Formula  System  Functional  Remark  Result
a-SiO2 with F at an areal density of 4.1 × 10¹⁴ cm⁻²  etch step (*O)3SiF + HF(g) + NH3(g) → (*O)2SiF2 + *OH + NH3(g) (HF breaking the Si-O back bond, with NH3 as the proton's relay), 1.45 nm² slab cell, reaction at the Si with starting bonds of 1.56 Å to F and 1.61, 1.62 and 1.64 Å to O, of which the 1.64 Å one is cleaved  transition-state theory on HSE06-D3(BJ)//r2SCAN+rVV10  r2SCAN+rVV10 missed its lab check on barriers; one patch of a glass that a learned potential made; one site of one small amorphous model; the surface is metastable, as it has a lower form  log base 10 of the per-second reaction rate constant of the adsorbed species at 25 °C 6.4; log base 10 of the per-second reaction rate constant of the adsorbed species at 250 °C 9.3; log base 10 of the per-second reaction rate constant of the adsorbed species at 600 °C 10.8
hydrogen-terminated germanium (111) with one Ge-H bond per top-layer atom  etch step (*Ge)SiBr3 → *GeBr + SiBr2(g) (SiBr2 leaving), supercell cross-section 1.25 nm²  transition-state theory on HSE06-D3(BJ)//r2SCAN+rVV10  r2SCAN+rVV10 missed its lab check on barriers; the products lie above the transition state; the saddle may be that of another motion  lg(k/s⁻¹) for surmounting the energy barrier at 25 °C -16.6; lg(k/s⁻¹) for surmounting the energy barrier at 250 °C -3.7; lg(k/s⁻¹) for surmounting the energy barrier at 600 °C 3.2
β-Si3N4(0001) with 6.0 NH2 and 6.0 NH per nm²  reaction N-GaMe2* + N2H4 → N-GaMe(NHNH2)* + CH4 (co-reactant's ligand exchange; following N-H* + GaMe3 → N-GaMe2* + CH4; the grafted Ga is bonded to one N and one NH2 of the surface), 1.50 nm² cell  transition-state theory on HSE06-D3(BJ)//r2SCAN+rVV10  r2SCAN+rVV10 missed its lab check on barriers  base-10 log of the elementary-step rate constant, in s⁻¹, from the adsorbed initial state at 100 °C -6.2; base-10 log of the elementary-step rate constant, in s⁻¹, from the adsorbed initial state at 200 °C -2.1; base-10 log of the elementary-step rate constant, in s⁻¹, from the adsorbed initial state at 300 °C 0.5; base-10 log of the elementary-step rate constant, in s⁻¹, from the adsorbed initial state at 400 °C 2.4